InAlCr2O6 (R3)
functional: r²SCAN+U
mean net atomic charge of In from Bader analysis: 1.96 e
mean net atomic charge of Al from Bader analysis: 2.58 e
mean net atomic charge of Cr from Bader analysis: 1.87 e
mean net atomic charge of O from Bader analysis: -1.38 e

COSCl2 (P21/c)
functional: r²SCAN+rVV10
electric field gradient (EFG) V_zz at sulfur nuclei: -29.1 ×10²¹ V/m²
asymmetry parameter of the electric field gradient at S: 0.97
S quadrupolar coupling constant C_Q (absolute value): 48.8 MHz
highest nuclear quadrupole resonance frequency of sulfur: 28.0 MHz

L12 Ni3Pt
functional: r2SCAN
crystallographic density D_x: 13 g cm⁻³

Sn3Sb (C222)
functional: r²SCAN+rVV10
optical absorption per unit volume of a small spherical particle in water between 400 and 700 nm: 7.0 μm²/μm³
optical absorption per unit volume of a small spherical particle in water between 700 and 1350 nm: 1.7 μm²/μm³

Ta5Al3C (P6_3/mcm)
functional: r2SCAN
elastic stiffness C11: 364 GPa
elastic stiffness C12: 115 GPa
elastic stiffness C13: 107 GPa
elastic stiffness C33: 399 GPa
elastic stiffness C44: 134 GPa

ScZrPdIn (P4mm)
functional: r2SCAN
average interband contribution to Im(ε) in the 800–2500 nm range: 32

Cu2SnTe2 (C2/c)
functional: r²SCAN + SOC
valence-band spin-splitting energy: 0.00 meV
valence-band spin-splitting strength α_v: 0.00 eV Å
spin splitting of the conduction band: 0.00 meV
conduction band spin splitting parameter α_c: 0.00 eV Å

MgCrON (P4/mmm)
functional: r2SCAN
d ln M/d ln V: 0.48
bulk modulus under hydrostatic loading: 200 GPa

Sc3Ru2RhSn3 (P-62m)
functional: r2SCAN
formation energy per atom: -0.67 eV per atom

La3Pd7Sb4 (C2/m)
functional: r2SCAN
elastic stiffness C46: 2.0 GPa

CaYPd4 (F-43m)
functional: r2SCAN
atomic volume: 18.7 Å^3/atom

Fr2NbAtBr5 (I4mm)
functional: r²SCAN+rVV10
net magnetization: 0.11 μB per atom